Computed values

Within DFT (r2SCAN), Rh on Si's site at the 90° Shockley partial in Si [Fd-3m] (Burgers vector 1/6⟨112⟩, line along ⟨110⟩, glide plane (111), core structure: glide set, with the double-period reconstruction, one defect per 15.4 Å of line) is found to have a distance from Rh to its nearest atom (in the bulk, charge +1) of 2.33 Å and a Löwdin charge of Rh (in the bulk, charge +1) of 0.17 e.

Rh solute substituting for Cu at the edge dislocation with Burgers vector 1/2⟨110⟩ in Cu [Fm-3m] (b = 1/2⟨110⟩, ξ ∥ ⟨112⟩, (111) glide plane, defect repeated periodically every 8.7 Å along the line) was studied in DFT-PBEsol, where its distance from Rh to its nearest atom (at the core) equals 2.49 Å, its Löwdin charge of Rh (at the core) equals -0.40 e, its distance of its best site from the core's centre equals 4.3 Å and its excess Voronoi volume of its best site in the clean core equals 5.9 %.

Within DFT (r2SCAN), amorphous Si₃N₄ with one added Rh atom (charge state +3, averaged over the lowest-energy site in each cell) (remark: this method missed its lab check; a learned potential made the glass; charge or spin leaves the guest in some cells; the guest binds to a flaw of the glass in some cells) is found to have a distance from Rh to its nearest atom of 2.05 Å.